Calculations on Co2Ta3Nb3S12 (space group P321) with PET-OMat-S (machine-learned potential) yield a volume of 17.0 Å^3/atom. Calculations on Sr4HfZr3O12 (space group P4/m) with DFT-PBEsol yield a volume of 13.7 Å^3/atom. Calculations on In2PSb (space group P3m1) with DFT-PBEsol yield a volume of 29.7 Å^3/atom. With DFT (LDA), we obtain for BaLaFe2O6 (space group Fm-3m) a volume of 11.0 Å^3/atom.